When Si3Ge (P-4m2) with In on 2.08% of the Si sites (7.5×10²⁰ cm⁻³) (ordered alloy, periodic array of neutral dopants, site beside 2 Si and 2 Ge, at the undoped r2SCAN lattice, site symmetry mm2, no spin-orbit coupling) is calculated with LAK on r2SCAN geometries (remark: not checked against measurements; another form is close in energy, and other methods may prefer it; the mass is rough, as the band is strongly mixed), the carrier group velocity at the Fermi surface divided by that of the pristine host band, corrected for the array's zone folding is 0.94.

We ran HSE06 on r2SCAN geometries on InGaZnO4 (R3m) with Ca on 11.1% of the Zn sites (1.4×10²¹ cm⁻³) (crystal with Ga and Zn in separate layers, periodic array of neutral dopants, at the undoped r2SCAN lattice, no spin-orbit coupling) (remark: not checked against measurements) and found that its CB velocity ratio (doped/undoped, corrected for zone folding, at the E$_{F}$ expected for 1 e⁻ per dopant) is 0.99, its spectral weight of the unfolded conduction band at the level corresponding to one electron per dopant is 97 %, its site-projected CB weight on Ca (at the filling level for 1 electron/dopant) is 0.3 % and its replaced-atom character of the undoped conduction band at the energy corresponding to a filling of one electron per dopant is 0.9 %.

When C2/m β-Ga$_{2}$O$_{3}$ with 1.67% Ge substitution on the Ga sublattice (6.3×10²⁰ dopants/cm³) (periodic neutral impurity centers of C$_{1h}$ symmetry, 4 O in the first coordination shell, pristine r2SCAN lattice vectors, non-SOC calculation) is calculated with r2SCAN meta-GGA (remark: not checked against measurements; another form is close in energy, and other methods may prefer it), the carrier group velocity at the Fermi surface divided by that of the pristine host band, corrected for the array's zone folding is 1, the spectral weight of the band crossing E$_{F}$ after unfolding is 98 %, the Ge character of the band at the Fermi surface is 2.1 % and the percentage contribution of the replaced atom to the undoped band at the Fermi level is 0.8 %.

When In-doped Ge (Fd-3m, 2.0×10²⁰ cm⁻³, 0.463 at.% substitutional In) (periodic arrangement of neutral dopant atoms, undoped bulk r2SCAN cell dimensions, without spin-orbit coupling, E$_{CBM}$ evaluated at L) is calculated with r2SCAN meta-GGA (remark: not checked against measurements), the carrier group velocity at the Fermi surface divided by that of the pristine host band, corrected for the array's zone folding is 0.99, the spectral weight of the band crossing E$_{F}$ after unfolding is 92 %, the In character of the band at the Fermi surface is 1.8 % and the percentage contribution of the replaced atom to the undoped band at the Fermi level is 0.5 %.

When Nb-substituted 2H-WS$_{2}$ (P63/mmc, 2% of W replaced, N_Nb = 3.7×10²⁰ cm⁻³) (layered bulk, neutral dopants in a periodic supercell, undoped r2SCAN+rVV10 lattice parameters, without SOC) is calculated with r2SCAN on r2SCAN+rVV10 geometries (remark: not checked against measurements), the carrier group velocity at the Fermi surface divided by that of the pristine host band, corrected for the array's zone folding is 0.98, the spectral weight of the band crossing E$_{F}$ after unfolding is 89 %, the Nb character of the band at the Fermi surface is 4.1 % and the percentage contribution of the replaced atom to the undoped band at the Fermi level is 1.3 %.

We ran HSE06 on r2SCAN geometries on 4H-SiC (space group P6₃mc) in which In replaces 2.08% of the C atoms (1.0×10²¹ cm⁻³) (uncharged dopants in a regular array, each on a hexagonal site next to 4 silicon atoms, r2SCAN lattice as before doping, 3m symmetry at the dopant, SOC ignored) (remark: not checked against measurements; another form is close in energy, and other methods may prefer it) and found that its band velocity relative to the undoped band's (corrected for the array's band folding, valence band, at the level that one hole per dopant would reach) is 0.82, its spectral weight remaining in the unfolded VB where the Fermi level would lie for one hole per dopant is 78 %, its share of the band on In (valence band, at the level that one hole per dopant would reach) is 0.7 % and its share of the band on the replaced atom before doping (valence band, at the level that one hole per dopant would reach) is 1.6 %.

When Zr-doped InGaZnO$_{4}$ (R3m, 6.25% of Zn sites, 7.7×10²⁰ cm⁻³) (ordered uncharged dopants in a crystal with separate gallium and zinc layers, r2SCAN-optimized lattice of the undoped material, spin-orbit effects ignored) is calculated with TASK on r2SCAN geometries (remark: not checked against measurements), the carrier group velocity at the Fermi surface divided by that of the pristine host band, corrected for the array's zone folding is 1, the spectral weight of the band crossing E$_{F}$ after unfolding is 98 %, the Zr character of the band at the Fermi surface is 0.5 % and the percentage contribution of the replaced atom to the undoped band at the Fermi level is 0.5 %.

We ran LAK on r2SCAN geometries on SiGe (space group F-43m) doped with 2.2×10²⁰ cm⁻³ Sb occupying 0.926% of the Si sublattice (periodically doped ordered alloy, neutral impurities, r2SCAN cell parameters from before doping, excluding SOC) (remark: not checked against measurements) and found that its carrier group velocity at the Fermi surface divided by that of the pristine host band, corrected for the array's zone folding is 1, its spectral weight of the band crossing E$_{F}$ after unfolding is 94 %, its Sb character of the band at the Fermi surface is 2.7 % and its percentage contribution of the replaced atom to the undoped band at the Fermi level is 0.4 %.

We ran TASK on r2SCAN geometries on InP (F-43m) with S on 3.12% of the P sites (6.1×10²⁰ cm⁻³) (periodic array of neutral dopants, at the undoped r2SCAN+rVV10 lattice, no spin-orbit coupling) (remark: not checked against measurements) and found that its carrier group velocity at the Fermi surface divided by that of the pristine host band, corrected for the array's zone folding is 1.03, its spectral weight of the band crossing E$_{F}$ after unfolding is 96 %, its S character of the band at the Fermi surface is 2.0 % and its percentage contribution of the replaced atom to the undoped band at the Fermi level is 1.4 %.

When Al-doped 3C-SiC (F-43m, 4.5×10²⁰ cm⁻³, 0.926% of C sites substituted) (periodic neutral impurities, r2SCAN lattice of the undoped host, spin-orbit coupling neglected) is calculated with LAK on r2SCAN geometries (remark: not checked against measurements), the band velocity relative to the undoped band's (corrected for the array's band folding, valence band, at the level that one hole per dopant would reach) is 0.96, the spectral weight remaining in the unfolded VB where the Fermi level would lie for one hole per dopant is 82 %, the share of the band on Al (valence band, at the level that one hole per dopant would reach) is 0.2 % and the share of the band on the replaced atom before doping (valence band, at the level that one hole per dopant would reach) is 0.7 %.

We ran LAK on r2SCAN geometries on InAs (space group F-43m) doped with 2.8×10²⁰ cm⁻³ Si occupying 1.56% of the In sublattice (periodic impurity array (q = 0), undoped r2SCAN+rVV10 latt. params., w/o SOC) (remark: not checked against measurements) and found that its carrier group velocity at the Fermi surface divided by that of the pristine host band, corrected for the array's zone folding is 0.98, its spectral weight of the band crossing E$_{F}$ after unfolding is 89 %, its Si character of the band at the Fermi surface is 4.3 % and its percentage contribution of the replaced atom to the undoped band at the Fermi level is 0.9 %.

We ran r2SCAN meta-GGA on 4H-SiC (space group P6₃mc) in which P replaces 2.78% of the Si atoms (1.3×10²¹ cm⁻³) (charge-neutral periodic doping, quasicubic site bonded to 4 carbon atoms, cell fixed to the undoped r2SCAN lattice, dopant site symmetry 3m, no spin-orbit interaction) (remark: not checked against measurements; another form is close in energy, and other methods may prefer it) and found that its carrier group velocity at the Fermi surface divided by that of the pristine host band, corrected for the array's zone folding is 0.98, its spectral weight of the band crossing E$_{F}$ after unfolding is 94 %, its P character of the band at the Fermi surface is 5.4 % and its percentage contribution of the replaced atom to the undoped band at the Fermi level is 1.9 %.

We ran r2SCAN meta-GGA on InGaZnO$_{4}$:Y (R3m, 25% substitution on the Ga site, [Y] = 3.1×10²¹ cm⁻³) (ordered uncharged dopants in a crystal with separate gallium and zinc layers, r2SCAN-optimized lattice of the undoped material, spin-orbit effects ignored) (remark: not checked against measurements) and found that its CB velocity ratio (doped/undoped, corrected for zone folding, at the E$_{F}$ expected for 1 e⁻ per dopant) is 1.05, its spectral weight of the unfolded conduction band at the level corresponding to one electron per dopant is 85 %, its site-projected CB weight on Y (at the filling level for 1 electron/dopant) is 2.9 % and its replaced-atom character of the undoped conduction band at the energy corresponding to a filling of one electron per dopant is 4.3 %.

When the P63mc phase of ZnO incorporating 1.2×10²¹ Mg atoms per cm³ in place of 2.78% of its Zn atoms (periodic neutral impurities, r2SCAN lattice of the undoped host, spin-orbit coupling neglected) is calculated with LAK on r2SCAN geometries (remark: not checked against measurements), the CB velocity ratio (doped/undoped, corrected for zone folding, at the E$_{F}$ expected for 1 e⁻ per dopant) is 1, the spectral weight of the unfolded conduction band at the level corresponding to one electron per dopant is 99 %, the site-projected CB weight on Mg (at the filling level for 1 electron/dopant) is 0.3 % and the replaced-atom character of the undoped conduction band at the energy corresponding to a filling of one electron per dopant is 1.2 %.

When InP (F-43m) with Sn on 3.12% of the In sites (6.1×10²⁰ cm⁻³) (periodic array of neutral dopants, at the undoped r2SCAN+rVV10 lattice, no spin-orbit coupling) is calculated with LAK on r2SCAN geometries (remark: not checked against measurements; its carriers are neither clearly free nor bound), the CB velocity ratio (doped/undoped, corrected for zone folding, at the E$_{F}$ expected for 1 e⁻ per dopant) is 0.95, the spectral weight of the unfolded conduction band at the level corresponding to one electron per dopant is 94 %, the site-projected CB weight on Sn (at the filling level for 1 electron/dopant) is 6.1 % and the replaced-atom character of the undoped conduction band at the energy corresponding to a filling of one electron per dopant is 1.9 %.

When the P6₃mc phase of GaN with 1.39% of its nitrogen atoms replaced by sulfur (6.1×10²⁰ cm⁻³) (periodic neutral impurities, r2SCAN lattice of the undoped host, spin-orbit coupling neglected) is calculated with LAK on r2SCAN geometries (remark: not checked against measurements), the carrier group velocity at the Fermi surface divided by that of the pristine host band, corrected for the array's zone folding is 0.99, the spectral weight of the band crossing E$_{F}$ after unfolding is 98 %, the S character of the band at the Fermi surface is 0.5 % and the percentage contribution of the replaced atom to the undoped band at the Fermi level is 0.9 %.

When 3C-SiC (F-43m) containing 1.5×10²¹ cm⁻³ of substitutional Te_Si (3.12% of the Si sublattice) (neutral impurities periodically arranged on sites of -43m symmetry, undoped crystal's r2SCAN cell dimensions, no spin-orbit interaction) is calculated with HSE06 on r2SCAN geometries (remark: not checked against measurements; another form is close in energy, and other methods may prefer it), the carrier group velocity at the Fermi surface divided by that of the pristine host band, corrected for the array's zone folding is 0.99, the spectral weight of the band crossing E$_{F}$ after unfolding is 86 %, the Te character of the band at the Fermi surface is 17 % and the percentage contribution of the replaced atom to the undoped band at the Fermi level is 2.2 %.

When Bi-doped Si (Fd-3m, 7.7×10²⁰ cm⁻³, 1.56 at.% substitutional Bi) (periodic neutral impurities, r2SCAN lattice of the undoped host, spin-orbit coupling neglected) is calculated with HSE06 on r2SCAN geometries (remark: not checked against measurements), the carrier group velocity at the Fermi surface divided by that of the pristine host band, corrected for the array's zone folding is 1.01, the spectral weight of the band crossing E$_{F}$ after unfolding is 72 %, the Bi character of the band at the Fermi surface is 7.8 % and the percentage contribution of the replaced atom to the undoped band at the Fermi level is 1.6 %.

We ran TASK on r2SCAN geometries on In-substituted Si$_{3}$Ge (P-4m2, 6.25% of Ge atoms replaced, dopant density 7.5×10²⁰ cm⁻³) (periodically doped ordered alloy, neutral impurities, r2SCAN cell parameters from before doping, excluding SOC) (remark: not checked against measurements) and found that its carrier group velocity at the Fermi surface divided by that of the pristine host band, corrected for the array's zone folding is 0.97, its spectral weight of the band crossing E$_{F}$ after unfolding is 80 %, its In character of the band at the Fermi surface is 8.1 % and its percentage contribution of the replaced atom to the undoped band at the Fermi level is 2.2 %.

We ran LAK on r2SCAN geometries on B-substituted diamond (Fd-3m, B/(B+C) = 1.56%, B content 2.8×10²¹ cm⁻³) (periodic neutral impurities, r2SCAN lattice of the undoped host, spin-orbit coupling neglected) (remark: not checked against measurements) and found that its carrier group velocity at the Fermi surface divided by that of the pristine host band, corrected for the array's zone folding is 0.98, its spectral weight of the band crossing E$_{F}$ after unfolding is 90 %, its B character of the band at the Fermi surface is 5.5 % and its percentage contribution of the replaced atom to the undoped band at the Fermi level is 1.6 %.

When tetragonal SnO$_{2}$ (P42/mnm) with 3.12% of the O atoms replaced by S (1.7×10²¹ cm⁻³) (periodic array of neutral dopants, at the undoped r2SCAN lattice, site symmetry m, no spin-orbit coupling) is calculated with TASK on r2SCAN geometries (remark: not checked against measurements; another form is close in energy, and other methods may prefer it), the CB velocity ratio (doped/undoped, corrected for zone folding, at the E$_{F}$ expected for 1 e⁻ per dopant) is 0.97, the spectral weight of the unfolded conduction band at the level corresponding to one electron per dopant is 95 %, the site-projected CB weight on S (at the filling level for 1 electron/dopant) is 2.2 % and the replaced-atom character of the undoped conduction band at the energy corresponding to a filling of one electron per dopant is 1.5 %.

When β-Ga2O3 (C2/m) with In on 4.17% of the Ga sites (1.6×10²¹ cm⁻³) (periodic array of neutral dopants, site beside 6 O, at the undoped r2SCAN lattice, site symmetry m, no spin-orbit coupling) is calculated with r2SCAN meta-GGA (remark: not checked against measurements), the CB velocity ratio (doped/undoped, corrected for zone folding, at the E$_{F}$ expected for 1 e⁻ per dopant) is 1, the spectral weight of the unfolded conduction band at the level corresponding to one electron per dopant is 99 %, the site-projected CB weight on In (at the filling level for 1 electron/dopant) is 3.1 % and the replaced-atom character of the undoped conduction band at the energy corresponding to a filling of one electron per dopant is 2.0 %.

We ran TASK on r2SCAN geometries on 4H-SiC (P63mc) with P on 6.25% of the Si sites (3.0×10²¹ cm⁻³) (periodic array of neutral dopants, site beside 4 C (quasi-cubic), at the undoped r2SCAN lattice, site symmetry 3m, no spin-orbit coupling) (remark: not checked against measurements; another form is close in energy, and other methods may prefer it) and found that its carrier group velocity at the Fermi surface divided by that of the pristine host band, corrected for the array's zone folding is 0.97, its spectral weight of the band crossing E$_{F}$ after unfolding is 83 %, its P character of the band at the Fermi surface is 17 % and its percentage contribution of the replaced atom to the undoped band at the Fermi level is 4.1 %.

We ran LAK on r2SCAN geometries on 4H-SiC (space group P6₃mc) in which Sb replaces 6.25% of the Si atoms (3.0×10²¹ cm⁻³) (charge-neutral periodic doping, quasicubic site bonded to 4 carbon atoms, cell fixed to the undoped r2SCAN lattice, dopant site symmetry 3m, no spin-orbit interaction) (remark: not checked against measurements; another form is close in energy, and other methods may prefer it) and found that its carrier group velocity at the Fermi surface divided by that of the pristine host band, corrected for the array's zone folding is 0.98, its spectral weight of the band crossing E$_{F}$ after unfolding is 93 %, its Sb character of the band at the Fermi surface is 18 % and its percentage contribution of the replaced atom to the undoped band at the Fermi level is 4.6 %.

When 3C-SiC (F-43m) containing 1.8×10²¹ cm⁻³ of substitutional Sb_Si (3.7% of the Si sublattice) (periodic neutral impurities, r2SCAN lattice of the undoped host, spin-orbit coupling neglected) is calculated with LAK on r2SCAN geometries (remark: not checked against measurements), the carrier group velocity at the Fermi surface divided by that of the pristine host band, corrected for the array's zone folding is 1, the spectral weight of the band crossing E$_{F}$ after unfolding is 99 %, the Sb character of the band at the Fermi surface is 9.3 % and the percentage contribution of the replaced atom to the undoped band at the Fermi level is 2.6 %.

We ran TASK on r2SCAN geometries on Ge (Fd-3m) with Ga on 1.85% of the Ge sites (8.1×10²⁰ cm⁻³) (periodic array of neutral dopants, at the undoped r2SCAN lattice, no spin-orbit coupling, conduction band edge taken at L) (remark: not checked against measurements) and found that its carrier group velocity at the Fermi surface divided by that of the pristine host band, corrected for the array's zone folding is 1, its spectral weight of the band crossing E$_{F}$ after unfolding is 96 %, its Ga character of the band at the Fermi surface is 3.5 % and its percentage contribution of the replaced atom to the undoped band at the Fermi level is 1.9 %.

When the P6₃mc phase of ZnO with 2.08% of its zinc atoms replaced by silicon (8.8×10²⁰ cm⁻³) (periodic neutral impurities, r2SCAN lattice of the undoped host, spin-orbit coupling neglected) is calculated with r2SCAN meta-GGA (remark: not checked against measurements), the carrier group velocity at the Fermi surface divided by that of the pristine host band, corrected for the array's zone folding is 0.99, the spectral weight of the band crossing E$_{F}$ after unfolding is 97 %, the Si character of the band at the Fermi surface is 0.5 % and the percentage contribution of the replaced atom to the undoped band at the Fermi level is 0.9 %.

When Ta-substituted 2H-MoSe$_{2}$ (P63/mmc, 4.17% of Mo replaced, N_Ta = 6.7×10²⁰ cm⁻³) (layered bulk, neutral dopants in a periodic supercell, undoped r2SCAN+rVV10 lattice parameters, without SOC) is calculated with HSE06 on r2SCAN+rVV10 geometries (remark: not checked against measurements), the carrier group velocity at the Fermi surface divided by that of the pristine host band, corrected for the array's zone folding is 0.97, the spectral weight of the band crossing E$_{F}$ after unfolding is 80 %, the Ta character of the band at the Fermi surface is 5.1 % and the percentage contribution of the replaced atom to the undoped band at the Fermi level is 3.2 %.

When InGaZnO4 (R3m) with B on 25% of the Ga sites (3.1×10²¹ cm⁻³) (crystal with Ga and Zn in separate layers, periodic array of neutral dopants, at the undoped r2SCAN lattice, site symmetry 3m, no spin-orbit coupling) is calculated with HSE06 on r2SCAN geometries (remark: not checked against measurements), the CB velocity ratio (doped/undoped, corrected for zone folding, at the E$_{F}$ expected for 1 e⁻ per dopant) is 0.87, the spectral weight of the unfolded conduction band at the level corresponding to one electron per dopant is 53 %, the site-projected CB weight on B (at the filling level for 1 electron/dopant) is 3.1 % and the replaced-atom character of the undoped conduction band at the energy corresponding to a filling of one electron per dopant is 4.3 %.

We ran LAK on r2SCAN geometries on SnO2 (P42/mnm) with Ta on 2.08% of the Sn sites (5.7×10²⁰ cm⁻³) (periodic array of neutral dopants, at the undoped r2SCAN lattice, no spin-orbit coupling) (remark: not checked against measurements) and found that its carrier group velocity at the Fermi surface divided by that of the pristine host band, corrected for the array's zone folding is 0.98, its spectral weight of the band crossing E$_{F}$ after unfolding is 98 %, its Ta character of the band at the Fermi surface is 0.3 % and its percentage contribution of the replaced atom to the undoped band at the Fermi level is 1.2 %.

We ran LAK on r2SCAN geometries on InGaZnO$_{4}$:La (R3m, 25% substitution on the In site, [La] = 3.1×10²¹ cm⁻³) (ordered uncharged dopants in a crystal with separate gallium and zinc layers, r2SCAN-optimized lattice of the undoped material, spin-orbit effects ignored) (remark: not checked against measurements) and found that its CB velocity ratio (doped/undoped, corrected for zone folding, at the E$_{F}$ expected for 1 e⁻ per dopant) is 1.03, its spectral weight of the unfolded conduction band at the level corresponding to one electron per dopant is 89 %, its site-projected CB weight on La (at the filling level for 1 electron/dopant) is 0.9 % and its replaced-atom character of the undoped conduction band at the energy corresponding to a filling of one electron per dopant is 5.9 %.

When InGaZnO$_{4}$:Lu (R3m, 11.1% substitution on the In site, [Lu] = 1.4×10²¹ cm⁻³) (ordered uncharged dopants in a crystal with separate gallium and zinc layers, r2SCAN-optimized lattice of the undoped material, spin-orbit effects ignored) is calculated with HSE06 on r2SCAN geometries (remark: not checked against measurements), the CB velocity ratio (doped/undoped, corrected for zone folding, at the E$_{F}$ expected for 1 e⁻ per dopant) is 0.99, the spectral weight of the unfolded conduction band at the level corresponding to one electron per dopant is 98 %, the site-projected CB weight on Lu (at the filling level for 1 electron/dopant) is 0.9 % and the replaced-atom character of the undoped conduction band at the energy corresponding to a filling of one electron per dopant is 2.9 %.